DFT results

- Cd$_{11}$Ti(CN$_2$)$_{12}$ (C2/m, No. 12): B3LYP formation energy 0.04 eV/atom
- Y$_5$Zr$_3$N$_8$ (R-3m, No. 166): r²SCAN formation energy -1.97 eV/atom
- ordered Sb$_2$Te$_{1.5}$Se$_{1.5}$ (R3m, No. 160): r²SCAN+rVV10 formation energy -0.21 eV/atom
- Pb$_7$ZnGa$_{16}$Te$_{16}$Se$_{16}$ (P1, No. 1): PBEsol formation energy -0.41 eV/atom
- Ba$_3$Fe$_2$WO$_9$ (P6$_3$mc, No. 186): r²SCAN formation energy -2.59 eV/atom
- NbCo47Ga16 (Fmm2): r²SCAN formation energy -0.09 eV/atom
- ZnZrF6 (R-3): r²SCAN formation energy -3.48 eV/atom
- VMoO5 (P4/n): r²SCAN+U+rVV10 formation energy -2.13 eV/atom
- MgV$_2$O$_5$ (Cmcm, No. 63): r²SCAN+rVV10 formation energy -2.75 eV/atom
- Fe$_5$Ga (C2/m, No. 12): r²SCAN formation energy -0.09 eV/atom
- Mn$_4$FeAl$_5$ (P4/m, No. 83): r²SCAN formation energy -0.31 eV/atom
- Ba$_3$Sc$_2$WO$_9$ (P-3m1, No. 164): r²SCAN formation energy -3.33 eV/atom
- MgHg3Cd8S12 (P1): HSEsol formation energy -0.70 eV/atom
- PbMg8Cd7O16 (P-1): r²SCANh formation energy -2.01 eV/atom
- RhI$_3$ (C2/m, No. 12): r²SCAN+D4 formation energy -0.35 eV/atom; vs observed: formation enthalpy = -40 kcal/mol (298 K)
- Y$_{11}$Al$_{20}$WO$_{48}$ (F222, No. 22): r²SCAN formation energy -3.46 eV/atom
- Pd6AuZn (Fm-3m): PBEsol formation energy -0.19 eV/atom
- wurtz-stannite Cu$_2$HgSiS$_4$: r²SCAN+rVV10 formation energy -0.50 eV/atom
- Bi$_3$SbS$_6$ (R3m, No. 160): HSE06+D3 formation energy -0.34 eV/atom
- Rh$_4$Be$_3$Si (I4/mmm, No. 139): r²SCAN formation energy -0.82 eV/atom
- Y$_4$HfN$_5$ (I4/m, No. 87): r²SCAN formation energy -1.97 eV/atom
- Sr$_5$Sb$_3$ (P6$_3$/mcm, No. 193): r²SCAN formation energy -1.22 eV/atom
- La$_{27}$RhPt$_{17}$ (P1, No. 1): r²SCAN formation energy -1.03 eV/atom
- ordered Hf$_{0.5}$Ti$_{0.5}$C (R-3m, No. 166): r²SCAN formation energy -0.99 eV/atom